Computed values

With r²SCAN, we obtain for tetragonal Ni3PtMn2 (#123) a net spin moment of 1.64 μ_B/atom.

With r²SCAN, we obtain for monoclinic ordered NbAs0.5P0.5 (#8) a calculated band gap E_g of 0.00 eV.

With r²SCAN, we obtain for trigonal MnS2 (#164) a net spin moment of 1.00 μ_B/atom.

With GGA-PBEsol, we obtain for orthorhombic SrBaCs2Sb2 (#51) (2 + 2 superlattice) an electron effective mass m* of 0.24 m0.

Calculations on hexagonal Pt2B (#194) with vdW-DF3-opt1 yield a N(E) within ~0.4 eV of E_F of 0.515 states/eV per atom.

With revTPSS, we obtain for SrCaTi2O6 (P4/mmm) (1 + 1 superlattice) a strong optical absorption onset E_onset at 10 μm⁻¹ of 2.775 eV, a 589 nm reflectivity of 21.78 %, a refractive index at 589 nm of 2.750, an extinction coefficient k at 589 nm of 0.000, a refractive index at 193 nm of 2.031 and an extinction coefficient k at 193 nm of 0.906.

With r²SCAN, we obtain for BaSrOTe (Pma2) (2 + 2 superlattice) a formation enthalpy of -2.50 eV atom⁻¹.

With Stillinger-Weber (force field), we obtain for hexagonal CdTe a G_VRH of 19.94 GPa, a VRH-averaged elastic modulus E of 51.76 GPa, an elastic constant C11 of 70.58 GPa, an elastic constant C12 of 30.35 GPa, an elastic constant C13 of 26.96 GPa and an elastic constant C33 of 73.95 GPa. In the lab, CdTe (F-43m) shows a shear modulus of 14.2 GPa and a Young's modulus of 36.5 GPa.

With GGA-PBEsol, we obtain for orthorhombic AlPt2Ca2 (#71) a N(E) within ~0.4 eV of E_F of 0.431 states/eV per atom.

With r²SCAN, we obtain for tetragonal CoPt3Fe2 (#123) a N(E) within ~0.4 eV of E_F of 0.663 states/eV per atom, a spin polarization near the Fermi level of -56.42 % and a maximum site-projected spin moment of 3.276 Bohr magnetons.

With LAK, we obtain for cubic ordered Ni3Si0.5Ge0.5 (#225) (1 + 1 superlattice) a formation enthalpy of -0.23 eV atom⁻¹.

With GGA-PBEsol, we obtain for chalcopyrite CdSiAs2 an atomic volume of 23.8 Å³/atom.